Computed values

Crystal	Symmetry	System	Functional	Remark	Result	measured
C8H6O2	P21/c	-	TASK	-	computed band gap 3.51 eV	-
MgGa2SnO6	R3	-	PBEsol	-	formation energy from the elements -2.07 eV per atom	-
SnSi4C3Ge2	Imm2	biaxial ε_∥ = -1%, (100) plane	r2SCAN+rVV10	-	a-axis lattice constant 3.129 Å; lattice parameter b 3.194 Å; lattice parameter c 31.47 Å; mass density 4.354 g cm⁻³; mean distance to the closest neighbouring atom 2.019 Å; minimum first-shell coordination distance d_min of Si 1.802 Å	-
silicon dioxide	Cc	sheared by +1.5% between the [010] and [001] axes	WC	-	CBM effective mass 1.55 mₑ	SiO2 (amorphous): electron mass = 0.5 m_e (film, tunnelling effective mass, thermally grown thin oxide, Fowler-Nordheim tunnelling)
L12 Fe3Pt	Pm-3m	+1.5% uniaxial strain along [110]	v2-sregTM	-	computed band gap 0.00 eV	-
Co8InSiAl6	Fmmm	-	PBEsol	-	net spin moment 0.08 Bohr magnetons per atom	-
B3Al5As3Bi5	R3m	-	SOGGA	-	DOS near E_F (about ±0.4 eV) 0.142 states/eV per atom	-
InGa3S4	R3m	-	rev-vdW-DF2	-	hole conductivity effective mass (directional harmonic mean) 0.335 mₑ	-
Co7Sn	Fm-3m	-	PET-OMat-S (machine-learned potential)	without LO-TO splitting	highest Γ-point phonon frequency 297 cm^-1	-
Hf4MnRh3	P4/mmm	-	r2SCAN+rVV10+SOC	-	V/N 16.6 Å^3/atom	-
Ti2Ir3CuSi4	P-4m2	-	r²SCAN	-	DOS near E_F (about ±0.2 eV) 0.617 states/eV per atom; G_Hill 45.66 GPa; polycrystalline Young's modulus (Hill) 126.6 GPa; second-order elastic constant C11 204.3 GPa; second-order elastic constant C12 171.7 GPa; second-order elastic constant C13 156.5 GPa	-
C2H8N4O3	P2_1/c	P = 1.5 GPa	PET-OMat-S+D3(BJ) (machine-learned potential)	-	lowest optical phonon frequency at Γ (imaginary shown as negative) 60.95 cm^-1	-
Au3Bi3Te5Se	Cm	cell parameters taken from In3Bi3Te5Se	r²SCAN	-	mean distance to the closest neighbouring atom 2.764 Å; mean distance d_avg of the 6 nearest atoms from the Au site 3.130 Å	-
Sn2SSe	-	two-dimensional (2D) nanosheet	PBEsol	-	hole conductivity effective mass (directional harmonic mean) 0.142 mₑ	-
potassium hypomanganate	I-42m	-	TM	doubtful	hole conductivity effective mass (directional harmonic mean) 5.141 mₑ	-
Sr2GaSiN	P2_1/m	-	MS2	-	computed direct band gap 0.965 eV	-
PbSn4MgSe6	P2/m	-	PET-OMat-S (machine-learned potential)	without LO-TO splitting	highest Γ-point phonon frequency 184 cm^-1	-
Hf2TaZrS8	P3m1	-	r2SCAN+rVV10	-	V/N 21.7 Å^3/atom	-
Hf6C2B	P-31c	-	MS0	doubtful: it includes the strain energy of another functional's geometry	formation energy from the elements -0.51 eV per atom	-
Au3Pt4Si	P4/mmm	at 9 GPa	r²SCAN	-	DOS near E_F (about ±0.2 eV) 0.441 states/eV per atom	-
Fe3Cu2	P-3m1	-	MACE-MPA-0 (machine-learned potential)	-	G_Hill 30.71 GPa; polycrystalline Young's modulus (Hill) 85.30 GPa; second-order elastic constant C11 170.0 GPa; second-order elastic constant C12 132.3 GPa; second-order elastic constant C13 66.97 GPa; second-order elastic constant C33 279.5 GPa	-
Zn4InAlO7	P6_3/mmc	uniaxial strain ∥ [1-100]: -0.8%	r²SCAN	-	V/N 11.5 Å^3/atom	-
Hf6CrSn2	P-62m	biaxial ε_∥ = +2.4%, (10-10) plane	MACE-MPA-0 (machine-learned potential)	-	ΔE vs. the undeformed cell 11.23 meV/atom; mean in-plane stress σ_∥ (positive = tensile) 3.493 GPa	-
Zr2TiS3Se3	R3	-0.5% uniaxial strain along [11-20]	rev-vdW-DF2	doubtful: the gap is so narrow that the bands may be crossed or inverted	computed direct band gap 0.613 eV	-